Computed values

cesium zinc sulfide (Cs2Zn3S4) in Ibam, orthorhombic by r2SCAN+rVV10 → bulk modulus B_0 36 GPa
Bi1 Cd1 F1 O2 in P-1, triclinic by r²SCAN → bulk modulus B_0 43 GPa
Na3 S3 Sb1 in R3c, rhombohedral by GGA-PBE → bulk modulus B_0 18 GPa
intermetallic Er3Mg2 in I4/mmm, tetragonal, treated as non-magnetic by GGA-PBE → bulk modulus B_0 42 GPa
intermetallic TaBe2 in P6/mmm, hexagonal by r²SCAN → bulk modulus B_0 179 GPa
ordered RuGa0.5Al1.5 in C2, monoclinic by r²SCAN → bulk modulus B_0 184 GPa
intermetallic La3Al in Pm-3m, cubic by r²SCAN → bulk modulus B_0 39 GPa
sodium copper vanadium oxide (NaCu2VO4) in I-42m, tetragonal, treated as non-magnetic by r²SCAN → bulk modulus B_0 99 GPa